r²SCAN gives bradleyite (Na3MgCO7P) (remark: without LO-TO splitting) a highest zone-center phonon frequency of 1543 cm⁻¹.

HSE06 predicts that TiTe3O8 in No. 206 has an electronic permittivity of 4.73, a refractive index of 2.18, a birefringence of 0.000, a reflectance below the gap of 0.137 and an electronic polarisability of 22.4 Å³ per formula unit. Experimentally, it has a refractive index of 2.34 (winstanleyite, at 589 nm).

r²SCAN predicts that FeMnLa3S7 in No. 173 (at 300 K) has a frequency below which heat is carried in 100 nm grains (50%) of 41 cm-1 and a frequency below which heat is carried in 100 nm grains (90%) of 117 cm-1.

r²SCAN+rVV10 predicts that Al2Ba3P4 in No. 62 (at 300 K) has a cubic forces at classical thermal displacements percent of harmonic of 20, a four phonon percent of heat carrying phonons scattering of 5 and a tunnelling percent of conductivity of 8.

r²SCAN gives Ga2Ag2Se3S in No. 5 a highest phonon frequency of 361 cm-1, a highest longitudinal phonon frequency at gamma of 361 cm-1, a mean phonon frequency of 151 cm-1, a Debye temperature of the mean phonon frequency of 290 K, a widest phonon gap of 43 cm-1 and a zero point energy of 28.1 meV/atom.

r²SCAN+SOC gives HgMgTe2 in No. 160 (remark: The undoped crystal's own electrons and holes change the coefficient by 10 μV/K or more up to 10¹⁸ per cm³ at 600 K and up to 10¹⁹ at 900 K, and the second set's often at heavier doping and lower temperature too. Those values, of which some even have their sign reversed, hang on the gap, and on giving electrons and holes the same relaxation time. r2SCAN usually makes a gap too narrow. HSE06 gives these bands a gap of 0.74 eV) a undoped Seebeck coefficient (300 K) of -458 μV/K, a undoped Seebeck coefficient (600 K) of -261 μV/K and a undoped Seebeck coefficient (900 K) of -182 μV/K.

r²SCAN predicts that InCuLa2S5 in No. 62 (at 300 K) has a frequency below which heat is carried in 100 nm grains (50%) of 47 cm-1 and a frequency below which heat is carried in 100 nm grains (90%) of 138 cm-1.

HSE06 predicts that the Pd 3d5/2 core level of Mg2Pd in Fd-3m has a binding energy from the Fermi level of 334.36 eV.

r²SCAN+SOC predicts that LiSrN in P42/mmc (remark: The undoped crystal's own electrons and holes change the coefficient by 10 μV/K or more up to 10¹⁸ per cm³ at 600 K and up to 10¹⁹ at 900 K, and the second set's often at heavier doping and lower temperature too. Those values, of which some even have their sign reversed, hang on the gap, and on giving electrons and holes the same relaxation time. r2SCAN usually makes a gap too narrow. HSE06 gives these bands a gap of 1.14 eV) has a undoped conductivity over relaxation time (a, 600 K) of 0.0099 ×10¹⁸ per Ω m s, a undoped conductivity over relaxation time (a, 900 K) of 0.14 ×10¹⁸ per Ω m s, a undoped conductivity over relaxation time (c, 600 K) of 0.017 ×10¹⁸ per Ω m s and a undoped conductivity over relaxation time (c, 900 K) of 0.23 ×10¹⁸ per Ω m s.

r²SCAN+SOC gives electron transport in Cd4Te2SeS in No. 121 a Seebeck coefficient at 900 K (doping 1e+18 per cm³) of -354 μV/K, a Seebeck coefficient at 900 K (doping 1e+19 per cm³) of -180 μV/K and a Seebeck coefficient at 900 K (doping 1e+20 per cm³) of -66 μV/K.

r²SCAN+rVV10 predicts that GeSbP in Pm (at 300 K) has a median speed (heat carriers along the worst direction) of 1.3 km/s and a median lifetime (heat carriers along the worst direction) of 72 ps.

r²SCAN predicts that MgSeO3 in Pnma has a mean phonon frequency (Mg) of 283 cm-1, a mean phonon frequency (Se) of 267 cm-1 and a mean phonon frequency (O) of 443 cm-1.

r²SCAN gives BiAsN in Cm a refractive indices for light polarised (at θ = 1° from z and φ = 0° from x) of 2.061, a refractive indices for light polarised (along b) of 3.596 and a refractive indices for light polarised (along a) of 3.604.

r²SCAN+rVV10 gives InNaK2P2 in No. 72 (at 300 K) a median free path (heat carriers) of 23 nm, a median speed (heat carriers) of 2.2 km/s and a median lifetime (heat carriers) of 9.3 ps.

r²SCAN+U gives SrMnSeO6 in P312 (at 600 K) a median speed (heat carriers along the best direction) of 2.4 km/s and a median lifetime (heat carriers along the best direction) of 4.4 ps.

r²SCAN predicts that Ti5CaO11 in No. 62 has a highest mode slope of 5.5 cm-1/GPa, a highest mode Gruneisen parameter of 1.07, a least Gruneisen parameter of modes from 50 cm-1 of -2.5 and a bulk modulus of 178 GPa.

r²SCAN+rVV10 and r²SCAN gives InRbTe2 in No. 140 a mean longitudinal polar phonon of 18 meV.

r²SCAN predicts that KIn3Cr2O14H6 in No. 166 has a rms displacement along one axis at 298 K (K) of 0.156 Å, a rms displacement along one axis at 298 K (In) of 0.091 Å, a rms displacement along one axis at 298 K (Cr) of 0.097 Å, a rms displacement along one axis at 298 K (O) of 0.123 Å and a rms displacement along one axis at 298 K (H) of 0.171 Å.

r²SCAN gives Mg2SrO3 in No. 71 a mean on site force constant (Sr) of 109 N/m, a mean on site force constant (Mg) of 210 N/m and a mean on site force constant (O) of 169 N/m.

HSE06+SOC predicts that holes in Ca2ZrTiGe2O10 in P-1 has a Seebeck coefficient at 600 K (doping 1e+18 per cm³) of 762 μV/K, a Seebeck coefficient at 600 K (doping 1e+19 per cm³) of 564 μV/K, a Seebeck coefficient at 600 K (doping 1e+20 per cm³) of 367 μV/K and a Seebeck coefficient at 600 K (doping 1e+21 per cm³) of 182 μV/K.

r²SCAN+U predicts that FeOF in No. 62 (at 300 K) has a median speed (heat carriers along the worst direction) of 2.3 km/s and a median lifetime (heat carriers along the worst direction) of 5.8 ps.

r²SCAN gives NdVO4 in I41/amd an electronic permittivity of 3.91, an ionic permittivity of 6.66, a refractive index of 1.98, a birefringence of 0.202, a reflectance below the gap of 0.108 and an electronic polarisability of 10.3 Å³ per formula unit.

r²SCAN+U gives brannerite-type V2MnO6 in No. 12 (at 600 K) a median speed (heat carriers along the best direction) of 3.0 km/s and a median lifetime (heat carriers along the best direction) of 0.36 ps.

HSE06+SOC gives MgAs4 in No. 92 a undoped conductivity over relaxation time (a, 900 K) of 0.0015 ×10¹⁸ per Ω m s and a undoped conductivity over relaxation time (c, 900 K) of 0.0012 ×10¹⁸ per Ω m s.

r²SCAN gives MgTeO4 in No. 14 (at 300 K) a median free path (heat carriers) of 52 nm, a median speed (heat carriers) of 4.0 km/s and a median lifetime (heat carriers) of 12 ps.

HSE06 gives CaCr(CO3)2 in P-1 an electronic permittivity of 2.86, a refractive index of 1.69, a birefringence of 0.211, a reflectance below the gap of 0.066 and an electronic polarisability of 10.3 Å³ per formula unit.

r²SCAN predicts that Ge2B2O5 in No. 1 (remark: signs depend on the cell's orientation) has a Pockels coefficient (r61) of 0.09 pm/V, a Pockels coefficient (r41) of 0.08 pm/V, a Pockels coefficient (r62) of 0.07 pm/V, a Pockels coefficient (r22) of 0.04 pm/V, a Pockels coefficient (r63) of -0.04 pm/V and a Pockels coefficient (r31) of -0.03 pm/V.

r²SCAN gives Ca2Sn3O8 in C2/m an isochoric specific heat at 298 K of 0.443 J/(g K).

r²SCAN+SOC predicts that free holes in TaCuS3 in No. 62 (remark: The undoped crystal's own electrons and holes change the coefficient by 10 μV/K or more up to 10¹⁹ per cm³ at 600 K and up to 10²⁰ at 900 K, and the second set's often at heavier doping and lower temperature too. Those values, of which some even have their sign reversed, hang on the gap, and on giving electrons and holes the same relaxation time. r2SCAN usually makes a gap too narrow. HSE06 gives these bands a gap of 1.15 eV) has a Seebeck coefficient at 300 K (doping 1e+18 per cm³) of 632 μV/K, a Seebeck coefficient at 300 K (doping 1e+19 per cm³) of 434 μV/K, a Seebeck coefficient at 300 K (doping 1e+20 per cm³) of 242 μV/K and a Seebeck coefficient at 300 K (doping 1e+21 per cm³) of 87 μV/K.

r²SCAN+SOC gives TaSe3 in No. 11 (remark: The undoped crystal's own electrons and holes change the coefficient by 10 μV/K or more up to 10²⁰ per cm³ at 300 K, up to 10²¹ at 600 K and up to 10²¹ at 900 K, and the second set's often at heavier doping and lower temperature too. Those values hang on the overlap, and on giving electrons and holes the same relaxation time. r2SCAN can close a real gap. HSE06 gives these bands no gap) a undoped carriers of each sign (300 K) of 1.5e+20 per cm³, a undoped carriers of each sign (600 K) of 2.6e+20 per cm³ and a undoped carriers of each sign (900 K) of 3.6e+20 per cm³.

HSE06+SOC gives free holes in NbY3O7 in No. 2 a Seebeck coefficient at 600 K (doping 1e+18 per cm³) of 782 μV/K, a Seebeck coefficient at 600 K (doping 1e+19 per cm³) of 584 μV/K, a Seebeck coefficient at 600 K (doping 1e+20 per cm³) of 386 μV/K and a Seebeck coefficient at 600 K (doping 1e+21 per cm³) of 195 μV/K.

HSE06+SOC predicts that electron transport in SnGeTe2 in No. 166 has a Seebeck coefficient at 300 K (doping 1e+18 per cm³) of -296 μV/K, a Seebeck coefficient at 300 K (doping 1e+19 per cm³) of -156 μV/K, a Seebeck coefficient at 300 K (doping 1e+20 per cm³) of -98 μV/K and a Seebeck coefficient at 300 K (doping 1e+21 per cm³) of -68 μV/K.